Formula  Case  Functional  Remark  Defect-induced initial-state Al 2p core-level shift for one atom 1.4 Å from the defect center [eV]  Defect-induced initial-state O 1s core-level shift for one atom 1.7 Å from the defect center [eV]  Defect-induced initial-state Al 2p core-level shift for one atom 2.0 Å from the defect center [eV]  Defect-induced initial-state O 1s core-level shift for one atom 2.1 Å from the defect center [eV]  Defect-induced initial-state O 1s core-level shift for one atom 2.2 Å from the defect center [eV]  Defect-induced initial-state O 1s core-level shift for one atom 2.8 Å from the defect center [eV]
amorphous In3GaZn2O8 capped with amorphous Al2O3  O vacancy with added H and F (charge +2; 1.5 Å into the amorphous Al2O3 from the interface; nearest its centre are F at 1.2 Å, Al at 1.4 Å and O at 1.7 Å) in a stack  PBEsol on HSE06 geometries  atoms' shifts narrowly missed their lab check; one small model of the interface; includes a wider rearrangement of the stack  0.58  0.57  0.13  0.12  0.54  0.50